Calculations on Sr2AgZn in Amm2 with rev-vdW-DF2 yield a formation enthalpy of -0.28 eV atom⁻¹.
Calculations on ScSi in Pnma with r2SCAN+rVV10 (remark: doubtful: it includes the strain energy of another functional's geometry) yield a formation enthalpy of -0.89 eV atom⁻¹.
Calculations on Y2Ti2SiGe in Imma with LDA (remark: doubtful: it includes the strain energy of another functional's geometry) yield a formation enthalpy of -0.72 eV atom⁻¹.
With PET-MAD-S 1.6 (machine-learned potential), we obtain for Rb2SCl4IBr in I4mm a formation enthalpy of -1.12 eV atom⁻¹.
Calculations on LaSe2 in Immm with LDA (remark: doubtful: it includes the strain energy of another functional's geometry) yield a formation enthalpy of -1.66 eV atom⁻¹.
Calculations on Ir7Sn in Fm-3m with r2SCAN yield a formation enthalpy of 0.02 eV atom⁻¹.
With HSE06, we obtain for TiWS2Te2 in P-6m2 (remark: doubtful: it includes the strain energy of another functional's geometry) a formation enthalpy of -0.70 eV atom⁻¹.
With r2SCAN+D3(BJ), we obtain for ZnLa2 in P4/mmm a formation enthalpy of -0.21 eV atom⁻¹.